Simulation summary

HSE06 hybrid DFT gives C8NbSi3W4 in P3m1, No. 156 a calculated E_gap of 0.00 eV.
rVV10 gives Au2ClF3 in P-1 a volume per atom of 18.4 Å³ per atom.
MACE-MPA-0+D3(BJ) (machine-learned potential) predicts that HfNaNbO6Sr in F-43m, No. 216 has a formation energy per atom of -3.11 eV per atom.
rev-vdW-DF2 predicts that CuIrCl6 in C2/m has a formation energy per atom of -0.57 eV per atom.
r2SCAN meta-GGA gives C4F6 in R-3m, No. 166 (at 4.5 GPa) a calculated E_gap of 6.28 eV.
optB88-vdW gives CSi5 in Fmmm, No. 69 a density of states N(E) averaged over approximately EF ± 0.4 eV of 0.135 states/eV per atom.
BEEF-vdW gives Al3Co3Ti2 in R-3m, No. 166 (on the lattice of Ti2Al3Pt3) (remark: doubtful: the average over energy may be far from the value at the Fermi level itself, and can even change the other way) a density of states N(E) averaged over approximately EF ± 0.4 eV of 1.031 states/eV per atom.
DFT-LDA predicts that O2Pu2Te in P-3m1, No. 164 has a magnetic moment of 2.00 μB/atom.
AM05 gives Cd2FeHgTe4 in Pmm2 a magnetic moment of 0.00 μB/atom.
SOGGA gives AgCa2Cu3Ni6 in Imm2, No. 44 (+1.5% uniaxial strain along [001]) a density of states N(E) averaged over approximately EF ± 0.4 eV of 1.012 states/eV per atom, a strain energy of 1.462 meV per atom and a σ (uniaxial, tension positive) of 2.240 GPa.
DFT (PBEsol) predicts that Ga4N3P in Cm has a 589 nm reflectivity of 24.23 %, a n(589 nm) of 2.920, an extinction coefficient k at 589 nm of 0.223, a n(193 nm) of 2.528 and an extinction coefficient k at 193 nm of 2.109.
HSE06 hybrid DFT predicts that Al5NiTiW in P2, No. 3 has a density of states N(E) averaged over approximately EF ± 0.2 eV of 0.364 states/eV per atom.